Computed values

Q: What does LDA give for a sheet of 2H-WTe2 (2 layers)?
A: The electron affinity is 3.72 eV.